DFT results

CaPdH2 (space group P4/mmm)
functional: r2SCAN
formation energy: -0.6 eV per atom

PdPtBe2 (space group I4/mmm)
functional: PBEsol
density: 11.97 g/cm³
states at Fermi level: 0.26 per eV per atom

MgH2 (space group Pmmm)
functional: r2SCAN
density: 1.13 g/cm³
energy above competing phases: 196 meV/atom
cohesive energy: 2.20 eV/atom
measured: MgH2 (P42/mnm): cohesive energy = 658.3 kJ/mol (298.15 K, atomisation enthalpy at 298 K); MgH2 (β, rutile type, P42/mnm): density = 1.42 g/cm³ (calculated from unit cell)

KBaBiCl6 (space group Pc)
functional: r2SCAN+rVV10
volume: 30 Å³ per atom

LiCrTc2O6 (space group R3)
functional: r2SCAN
magnetic moment: 0.3 μB per atom

OsN4F3 (space group Cc)
functional: r2SCAN
formation energy: -0.8 eV per atom

D023 MnPd3
functional: r2SCAN
density: 10.46 g/cm³
energy above competing phases: -4 meV/atom
cohesive energy: 4.25 eV/atom
states at Fermi level: 0.77 per eV per atom

Ho5In3 (space group P4/mbm)
functional: r2SCAN
volume: 28 Å³ per atom

CaBeF4 (space group I41/a)
functional: PBEsol, quasi-harmonic to first order
mean linear thermal expansion at 300 K by PBEsol: 16.2 10⁻⁶/K
mean linear thermal expansion from 300 to 1000 K by PBEsol: 18.3 10⁻⁶/K
mean Grüneisen parameter at 300 K by PBEsol: 1.39

NbNF (space group Pmmn)
functional: r2SCAN+rVV10
density: 5.53 g/cm³
energy above competing phases: 139 meV/atom
cohesive energy: 6.15 eV/atom
states at Fermi level: 0.45 per eV per atom

LiCrS2 (space group P-3m1)
functional: HSE06
narrowing of the HSE06 gap on aligning the spins: 0.25 eV
HSE06 gap with parallel spins: 2.20 eV

Ba3P4 (space group Fdd2)
functional: r2SCAN
density: 4.18 g/cm³
energy above competing phases: -34 meV/atom
cohesive energy: 3.98 eV/atom

NiHf2N2 (space group I4/mmm)
functional: PBE
formation energy: -1.4 eV per atom

Ra2BaWO6 (space group Fm-3m)
functional: HSE06
calculated least direct gap: 4.13 eV
density: 8.20 g/cm³
energy above competing phases: 14 meV/atom

FeF3 (space group Pnma), transition: Néel
functional: r2SCAN linear response, Monte Carlo
Néel temperature by linear response: 496 K
measured: FeF3 (α, rhombohedral, R-3c): Néel temperature = 365 K

LiMgAlF6 (space group R3)
functional: r2SCAN
density: 3.05 g/cm³
energy above competing phases: 25 meV/atom
cohesive energy: 5.05 eV/atom